When C22H24S2 [P-1] (at 0.5 GPa) is calculated with HSE06+D3 (remark: doubtful), the hole effective mass m<sub>h</sub>* harmonically averaged over directions is 3.134 m₀. We ran MACE-MPA-0 (machine-learned potential) on HfSeTe [I212121] and found that its E<sub>form</sub> is -0.78 eV/atom.